Calculated properties

formula, space group, case, theory, "near-Fermi-level density of states (DOS, window half-width ≈ 0.4 eV) [states/eV per atom]", strain energy [meV/atom], axial stress under uniaxial loading (tensile positive) [GPa]
Ca₂GeNb₂Sn, #63, +1% uniaxial strain parallel to [010], hybrid DFT (HSE06), 0.519, 0.573, 0.780